We ran PBEsol on the (0001) surface of α-titanium (11.5 Å slab) and found that its workfunction is 4.56 eV. In the lab, the (0001) surface of Ti (P63/mmc) shows a work function of 4.45 eV (hcp, (0001) face).
We ran LDA on a sheet of GeTe3S (Cm) (2 layers) (remark: doubtful) and found that its workfunction is 5.22 eV.
We ran r²SCAN+rVV10 on the (110) surface of B2 RuTi (10.9 Å slab) and found that its workfunction is 4.66 eV.
We ran PBE on the (0001) surface of hcp Cd (P63/mmc) (13.2 Å film) and found that its workfunction is 3.78 eV. Experimentally, Cd (P63/mmc) has a work function of 4.22 eV (polycrystal or average over low-index faces).
We ran PBEsol on the (110) surface of L10 PdNi (P4/mmm) (9.4 Å film) and found that its workfunction is 5.10 eV.
We ran revPBE on the (001) surface of rock-salt titanium nitride (10.6 Å slab) and found that its workfunction is 2.72 eV. When TiN (Fm-3m) is measured, the work function is 4.7 eV.
We ran LDA on the (110) surface of monoclinic Ni3Sn4 (C2/m, monoclinic) (11.6 Å slab) and found that its workfunction is 4.63 eV.
We ran r2SCAN on the (110) surface of tetragonal CrB (I41/amd) (4.1 Å film) and found that its workfunction is 5.06 eV. In experiments on CrB (Cmcm), the work function is 3.03 eV (298 K).
We ran PW91 on the (100) surface of Ti2SiGe3 (C2) (4.3 Å film) and found that its workfunction is 4.48 eV.
When the (100) surface of tetragonal Ti2Mo2CN (I-4m2, tetragonal) (6.4 Å slab) is calculated with r2SCAN, the workfunction is 3.98 eV.
We ran r²SCAN+SOC on the (001) surface of monoclinic IrPtSi2 (P21/m, monoclinic) (6.0 Å slab) and found that its workfunction is 4.56 eV.
When the (001) surface of monoclinic Sn4Ge3 (C2/m, monoclinic) (12.3 Å slab) is calculated with PBEsol, the workfunction is 4.25 eV.
We ran PBEsol on a (100) film of TiO2 (about 14 Å thick, with S for the outermost O) and found that its workfunction is 6.14 eV.
We ran r2SCAN on a Nb substitutional on Ta (Nb_{Ta}) in a sheet of TaMoSe4 (with 16.7% niobium) and found that its workfunction is 5.59 eV.
When the (001) surface of fcc cobalt (8.7 Å slab) is calculated with PBEsol, the workfunction is 4.80 eV. Experiment gives Co (fcc, Fm-3m) a work function of 5 eV.
When a (100) film of MgSn (about 11 Å thick (on the ordered crystal's own axes), with Cd for the outermost Mg) is calculated with PBE+SOC, the workfunction is 3.90 eV.
We ran optB86b-vdW on a film, in (10-10) orientation, of CV2 (~10 Å thick) and found that its workfunction is 3.54 eV.
When the (001) surface of monoclinic Pd2Ni3 (C2/m, monoclinic) (16.4 Å slab) is calculated with PBE, the workfunction is 4.83 eV.
We ran PBEsol on the (11-20) surface of hexagonal FeCo2 (P-6m2, hexagonal) (6.1 Å slab) and found that its workfunction is 4.44 eV.
When the (100) surface of marcasite-type ruthenium diantimonide (12.0 Å slab) is calculated with revPBE, the workfunction is 4.50 eV.
When the (110) surface of cubic LiAg2Ge (Fm-3m, cubic) (4.5 Å slab) is calculated with LDA, the workfunction is 4.18 eV.
We ran WC on the (001) surface of C54 titanium digermanide (10.9 Å slab) and found that its workfunction is 4.02 eV.
We ran PBE on an isolated sheet of niobium disulfide and found that its workfunction is 5.43 eV.
We ran WC on the (001) surface of rock-salt hafnium carbide (Fm-3m, cubic) (9.3 Å slab) and found that its workfunction is 4.04 eV. When HfC (Fm-3m) is measured, the work function is 4 eV.